DFT results

Li6CrF12 (R-3, #148) by r2SCAN + SOC => valence-band spin splitting 0.00 meV, valence-band spin-splitting coefficient α 0.00 eV Å, spin splitting of the conduction band 0.00 meV, CB spin-splitting coefficient α 0.00 eV Å
RbCd2ScBr8 (C2/m, #12) by r2SCAN + SOC => valence-band spin splitting 0.00 meV, valence-band spin-splitting coefficient α 0.00 eV Å, spin splitting of the conduction band 0.00 meV, CB spin-splitting coefficient α 0.00 eV Å
CuAuBr4 (C2/c, #15) by r2SCAN + SOC => valence-band spin splitting 0.00 meV, valence-band spin-splitting coefficient α 0.00 eV Å, spin splitting of the conduction band 0.00 meV, CB spin-splitting coefficient α 0.00 eV Å
RbClO2 (Cmcm, #63) by r2SCAN + SOC => valence-band spin splitting 0.00 meV, valence-band spin-splitting coefficient α 0.00 eV Å, spin splitting of the conduction band 0.00 meV, CB spin-splitting coefficient α 0.00 eV Å
PbHgF4 (I4/mcm) by r2SCAN + SOC => valence-band spin splitting 0.00 meV, valence-band spin-splitting coefficient α 0.00 eV Å, spin splitting of the conduction band 0.00 meV, CB spin-splitting coefficient α 0.00 eV Å
Ca2Sn3O8 (C2/m, #12) by r2SCAN + SOC => valence-band spin splitting 0.00 meV, valence-band spin-splitting coefficient α 0.00 eV Å, spin splitting of the conduction band 0.00 meV, CB spin-splitting coefficient α 0.00 eV Å
Cs2PbCeSe4 (P2/m) by r2SCAN + SOC => valence-band spin splitting 0.00 meV, valence-band spin-splitting coefficient α 0.00 eV Å, spin splitting of the conduction band 0.00 meV, CB spin-splitting coefficient α 0.00 eV Å
GaTaO4 (C2/m, #12) by r2SCAN + SOC => valence-band spin splitting 0.00 meV, valence-band spin-splitting coefficient α 0.00 eV Å, spin splitting of the conduction band 0.00 meV, CB spin-splitting coefficient α 0.00 eV Å
Na3(NO3)(SO4)·H2O (P21/m) by r2SCAN + SOC => valence-band spin splitting 0.00 meV, valence-band spin-splitting coefficient α 0.00 eV Å, spin splitting of the conduction band 0.00 meV, CB spin-splitting coefficient α 0.00 eV Å
SrGeN2 (P21/c, #14) by r2SCAN + SOC => valence-band spin splitting 0.00 meV, valence-band spin-splitting coefficient α 0.00 eV Å, spin splitting of the conduction band 0.00 meV, CB spin-splitting coefficient α 0.00 eV Å
CsRh(SO4)2 (P-3, #147) by r2SCAN + SOC => valence-band spin splitting 0.00 meV, valence-band spin-splitting coefficient α 0.00 eV Å, spin splitting of the conduction band 0.00 meV, CB spin-splitting coefficient α 0.00 eV Å
RbNF6 (R-3) by r2SCAN + SOC => valence-band spin splitting 0.00 meV, valence-band spin-splitting coefficient α 0.00 eV Å, spin splitting of the conduction band 0.00 meV, CB spin-splitting coefficient α 0.00 eV Å